Simulation summary

* (111) face of bare platinum, ordered monolayer of the sulfonic acid C10H5F17O3S (R-SO3H → RSO3* + ½ H2, R = 1H,1H,2H,2H-perfluorodecyl): rev-vdW-DF2 (remark: this kind of calculation missed its lab check; at one density or more, includes a rearrangement of the surface) packing density with the lowest energy per molecule (out of 2.5, 3 and 3.75) 3.75 molecules/nm²
* amorphous InGaZnO4 (cooled at 270 K/ps), H on metal at an O vacancy holding one H (charge -1; with two electrons trapped on metals): LAK on r2SCAN geometries (remark: such values missed their lab check, which had only other elements; a learned potential made the glass; most sites may ionize in a larger cell; some sites aren't minima in HSE06; some sites include a lasting rearrangement of the glass; most sites are probably less stable than at charge +1) size of the quadrupole coupling C_Q of ²H (mean over the 3 sites where it's bonded to 2 Zn) 0.071 MHz
* amorphous oxide of In and Ga in the atomic ratio 1:2, O atom (bonded to 3 In and 1 Ga; 3.48 Å from the defect) at an O vacancy with one H 2.7 Å away (charge -1; as H on metal; the missing O was bonded to 1 In and 2 Ga; the metals nearest to the vacant site are Ga at 0.8 Å, In at 2.3 Å, Ga at 2.8 Å, Ga at 3.2 Å and Ga at 3.5 Å): r2SCAN (remark: such values missed their lab check; a learned potential made the glass; metals trap two of the electrons, and in HSE06 such forms are almost never as stable as charge +1) quadrupole coupling C_Q of ¹⁷O 2.13 MHz, field-gradient asymmetry η 0.56
* cubic Ag (space group Fm-3m), Mo-vacancy complex (Mo_Ag–Vac_Ag), in the lowest-energy configuration along its migration path: RPBE (remark: a rival form or path lies close; the same calculation in PBEsol missed its lab check) lowest principal value of the elastic dipole (positive if it expands the crystal) -2.1 eV, middle principal value of the elastic dipole (positive if it expands the crystal) -1.8 eV, highest principal value of the elastic dipole (positive if it expands the crystal) -1.8 eV
* SrTiO3 in non-crystalline form, reaction Sr-O + H2 → Sr-H + H-O of one molecule with one Sr-O bond, one 2.47 Å Sr–O bond selected for low product energy, attacked Sr with 8 O neighbours, leaving O with 1 Ti and 2 Sr neighbours at 102° and 117° to the bond: r2SCAN+rVV10 (remark: this method missed its lab check on reaction energies; a learned potential made the glass; other bonds change too; the search is unsure in glasses with a metal; reducing the cations instead may be far more favourable; the attacked bond doesn't fully break) reaction energy (from the free gas and the empty glass, negative if favourable) 0.08 eV
* a shorted capacitor of wurtzite AlN (0001) between Pt(111) electrodes, 8 cation planes thick, fcc Pt strained to fit the film, single domain, with 1/3 F added for each outermost cation at its top interface, polarized away from the top interface: r2SCAN+rVV10 (remark: not checked against measurements; an interface reacted) out-of-plane polarization in the film's middle as a share of the bulk's 101 %
* β-phase Si3N4(0001) at coverages of 6.0 NH2 nm⁻² and 6.0 NH nm⁻², reaction N-H* + Ta(NtBu)(NMe2)3 → N-Ta(NtBu)(NMe2)2* + HNMe2 (first ligand exchange), computational cell spanning 1.50 nm^2: r2SCAN+rVV10 (remark: not checked against measurements) adsorption energy before reaction (negative if bound) -0.92 eV, reaction energy (from the separated reactants to the separated products) -0.67 eV, reaction energy (from the separated reactants to the adsorbed products, before desorption) -0.82 eV, desorption energy of the gaseous product 0.16 eV
* cubic Co (space group Fm-3m), substitutional-interstitial Mn-H pair (Mn on the Co site), 108-atom host supercell: r2SCAN Mn-H distance (in the most stable configuration found) 1.84 Å
* alpha-Al2O3 (space group R-3c), Ca–Ge defect pair (Ca_Al–Ge_Al), charge +1, spin 1/2, about C1 symmetry, nucleus: Al with 6 O at 1.80 to 2.01 Å, 1.99 Å from the atom with the most spin: HSE06 (remark: the sign means little, as η is near 1) quadrupole coupling eQVzz/h of ²⁷Al -3.98 MHz, field-gradient asymmetry η 0.94
* homogeneous gas reaction HfF4 + SiHCl → Hf(SiHClF)F3 (bond insertion): ωB97M-V//ωB97X-D3(BJ) Eckart tunneling factor at the highest transition state (100 °C) 1, Eckart tunneling factor at the highest transition state (200 °C) 1, Eckart tunneling factor at the highest transition state (300 °C) 1, Eckart tunneling factor at the highest transition state (400 °C) 1
* diffusion of the O self-interstitial along the Σ5 (310)[001] symmetric tilt grain boundary in rock-salt MgO, charge -2: HSE06 (remark: the same calculation in r2SCAN missed its lab check; no finite-size charge correction) migration barrier (along [001]) 0.42 eV, migration barrier (along [1-30]) 2.65 eV, migration barrier in the easiest direction minus the bulk's 0.09 eV
* tetragonal ordered AlSb0.5As0.5 (space group P-4m2), Cu substituting for Al (Cu_Al), alloy with ordered site occupancies: DD-RSH-CAM (remark: spin-orbit coupling matters here, and is left out; less sure for a partly filled d or f shell; this method missed its lab check) transition level above valence band (0/-1) 0.40 eV, transition level below conduction band (0/-1) 1.02 eV, transition level above valence band (-1/-2) 0.99 eV, transition level below conduction band (-1/-2) 0.44 eV
* Al_Ni substitutional defect at the coincidence interface of NiSi2(111) terminated by Si and TiN(111) terminated by N, substituting on the most open Ni site, one solute atom per 0.88 nm², matched at 7:12 surface cells, rotated by 10.9°, TiN strained by -2.8% and -2.8%: r2SCAN (remark: not checked against measurements; an idealized interface, with no sites tried inside the TiN) segregation energy from a substitutional site in bulk NiSi2 (negative if bound) -1.82 eV
* surface reaction Hf(NH3)F_ads → HfF_ads + NH3_ads at the Hf/N-terminated (100) surface of HfN: optB88-vdW//rev-vdW-DF2 (remark: the same calculation in rev-vdW-DF2 missed its lab check) activation barrier from the adsorbed reactant 0.83 eV
* diamond-cubic Ge (space group Fd-3m), Si–F defect pair (Si_Ge–F_i), at the measured lattice, charge -1, C3v symmetry, local vibrational mode: the 2nd highest of 2, 2-fold degenerate: r2SCAN (remark: the cell may be too small; may depend on the cell's size and k-points) harmonic wavenumber 406 cm-1, harmonic wavenumber (³⁰Si in place of ²⁸Si at the defect's Si) 395 cm-1
* rhombohedral Bi2Se3 (space group R-3m), interstitial Ni: r2SCAN+rVV10 with HSE06 band edges (remark: a lower state may be missing; a charge may not be stable; unreliable, as a larger cell changes the relaxation energy greatly; this method missed its lab check on levels) relaxation energy (hole capture at charge +1) 0.49 eV